{"compound": "amorphous SiO₂ (4.1 OH/nm²)", "system": "etch step (*O)3Si(OH) + HF(g) + NH3(g) → (*O)3SiF + H2O(g) + NH3(g) (HF replacing OH, with NH3 as the proton's relay), site with one Si atom initially bonded to four O atoms (1.59, 1.61, 1.64, 1.65 Å), 1.45 nm² surface cell", "method": "r2SCAN+rVV10", "remark": "not checked against measurements; a proton is already shared or passed in the adsorbed state; one patch of a glass that a learned potential made; one site of one small amorphous model; the surface is metastable, as it has a lower form", "combined adsorption energy of the two reactant molecules before reaction (negative = exothermic) [eV]": -1.83}
{"compound": "(111) surface of silicon with every outermost atom terminated by a single hydrogen atom", "system": "etch step (*Si)GeH2(OH) + HF(g) + H2O(g) → *SiH + GeH2F(OH)(g) + H2O(g) (HF breaking the last Ge-Si back bond, with H2O as the proton's relay), cell area 1.15 nm²", "method": "HSE06-D3(BJ)//r2SCAN+rVV10 with a ωB97M-V cluster correction", "remark": "not checked against measurements; the reference surface relaxed to a lower form", "combined adsorption energy E_ads of both molecules in the pre-reaction complex (negative if favourable) [eV]": -0.90, "E(separated products) − E(separated reactants) [eV]": -0.21, "E(adsorbed products) − E(separated reactants) [eV]": -0.74, "energy change on desorption of both gaseous product molecules [eV]": 0.53}
{"compound": "β-Si₃N₄(0001) with 6.0 × 10¹⁴ NH₂/cm² and 6.0 × 10¹⁴ NH/cm²", "system": "etch step (*N)2(*NH)Si(OCH3) + HF(g) + H2O(g) → (*N)2SiF(OCH3)···*NH2 + H2O(g) (HF adding across the Si-N back bond (to *NH), with H2O as the proton's relay), cell area 1.50 nm²", "method": "HSE06-D3(BJ)//r2SCAN+rVV10 with a ωB97M-V cluster correction", "remark": "not checked against measurements", "combined adsorption energy E_ads of both molecules in the pre-reaction complex (negative if favourable) [eV]": -1.33}
{"compound": "hydroxylated bixbyite In₂O₃(111) with 3.4 bridging OH per nm²", "system": "etch step *In + *OH + HCl(g) + H2O(g) → *In-Cl + H2O(g) + H2O(g) (HCl turning OH into H2O, with H2O as the proton's relay), cell area 1.78 nm²", "method": "rev-vdW-DF2//r2SCAN+rVV10", "remark": "not checked against measurements", "combined adsorption energy E_ads of both molecules in the pre-reaction complex (negative if favourable) [eV]": -0.98, "E(separated products) − E(separated reactants) [eV]": -0.95, "E(adsorbed products) − E(separated reactants) [eV]": -2.26}
{"compound": "Ge(111), with one H on each top Ge atom", "system": "etch step (*Ge)SiH2F + HF(g) + H2O(g) → *GeH + H2O(g) + SiH2F2(g) (HF breaking the last Si-Ge back bond, with H2O as the proton's relay), 1.25 nm² cell", "method": "HSE06-D3(BJ)//r2SCAN+rVV10 with a CCSD(T) cluster correction", "remark": "not checked against measurements", "combined adsorption energy E_ads of both molecules in the pre-reaction complex (negative if favourable) [eV]": -0.64, "E(separated products) − E(separated reactants) [eV]": -1.15, "E(adsorbed products) − E(separated reactants) [eV]": -1.58, "energy change on desorption of both gaseous product molecules [eV]": 0.43}